Computed values

Task: estimate the rVV10 result for a sheet of PdV2Te6 [C2/m] (1 layer).
Answer: work function Φ 4.90 eV

Q: What does HSE06 give for the (1 0 0) facet of In2AsSb [P4/nmm] (8.5 Å film) (remark: doubtful)?
A: The DOS near EF (about ±0.2 eV) is 0.287 states/eV per atom.

Q: What does HSE06 give for As substituting for O in HfGeO4 [I41/a] (1 in 16)?
A: The substitution energy is 8.14 eV.

Q: What does HISS give for KRb4F5 [I4/m]?
A: The conduction-band effective mass is 0.50 m0.

Task: estimate the PBEsol result for In5NP2As2 [Cm].
Answer: atomic volume 24.0 A^3/atom

Q: What does r2SCAN give for a neutral lithium vacancy defect (Vac_{Li}) in LiBH4 [Ama2] (48-atom cell, from the pure elements) (remark: doubtful: it includes the strain energy of another functional's geometry)?
A: The formation energy E_f is 5.01 eV.

Task: estimate the GAM result for NbTaTi2C4 [P4mm] (remark: doubtful: it includes the strain energy of another functional's geometry).
Answer: formation energy per atom -0.17 eV atom⁻¹

Task: estimate the HSE06 result for Ge7S3Se2Te2 [P1].
Answer: computed maximum gap around the Fermi energy 0.780 eV and computed HOMO-LUMO energy gap ΔEHL 0.780 eV

Q: What does r2SCAN+D3(BJ) give for Sn4ZrS2Se8 [Cm]?
A: The mean spacing of neighbouring layers is 6.215 Å.

Task: estimate the OFR2 result for a mercury dopant on an indium site (Hg_{In}) in InPdMg5 [P4/mmm] (1 in 4).
Answer: DOS near EF (about ±0.4 eV) 0.365 states/eV per atom

Q: What does PBEsol give for the (010) surface of V5Ru6Si [Cmmm] (6.3 Å film)?
A: The DOS near EF (about ±0.2 eV) is 1.039 states/eV per atom.

Q: What does PET-OMat-S (machine-learned potential) give for Co2CrMnGe2 [C2/m]?
A: The atomic volume is 12.3 A^3/atom.